Simulation summary

| formula | symmetry | case | functional | frequency below which phonons contribute 50% of κ_L [cm^-1] | frequency below which phonons contribute 90% of κ_L [cm^-1] |
|---|---|---|---|---|---|
| ZnCdO2 | Pmn21 | T = 300 K | r2SCAN | 53 | 145 |